{"formula": "Ba3Pd3Cu", "sg": "No. 12", "xc": "r²SCAN", "per-atom electron population of the occupied Ba(5p) states": 6.0, "occupied Ba 5p band center relative to the Fermi level [eV]": -13.94, "per-atom electron population of the occupied Pd(4d) states": 9.7, "occupied Pd 4d band center relative to the Fermi level [eV]": -2.59, "per-atom electron population of the occupied Cu(3d) states": 9.8, "occupied Cu 3d band center relative to the Fermi level [eV]": -2.57}
{"formula": "B1 DyAs", "xc": "r²SCAN", "per-atom electron population of the occupied Dy(5d) states": 2.0, "per-atom electron population of the occupied As(4s) states": 1.5, "occupied As 4s band center relative to the Fermi level [eV]": -10.37, "per-atom electron population of the occupied As(4p) states": 3.9, "occupied As 4p band center relative to the Fermi level [eV]": -2.29}
{"formula": "Y2Zr24O51", "sg": "No. 25", "xc": "r²SCAN", "per-atom electron population of the occupied Y(4d) states": 1.2, "normalized first moment of the occupied Y 4d projected density of states about the VBM [eV]": -2.73, "per-atom electron population of the occupied Zr(4d) states": 1.7, "normalized first moment of the occupied Zr 4d projected density of states about the VBM [eV]": -3.29, "per-atom electron population of the occupied O(2p) states": 4.9, "normalized first moment of the occupied O 2p projected density of states about the VBM [eV]": -2.27}
{"formula": "Au4Zn2In", "sg": "Cmcm", "xc": "r²SCAN", "per-atom electron population of the occupied Au(5d) states": 9.7, "occupied Au 5d band center relative to the Fermi level [eV]": -4.95, "per-atom electron population of the occupied Zn(3d) states": 10, "occupied Zn 3d band center relative to the Fermi level [eV]": -7.82, "per-atom electron population of the occupied In(5s) states": 1.4, "occupied In 5s band center relative to the Fermi level [eV]": -5.94}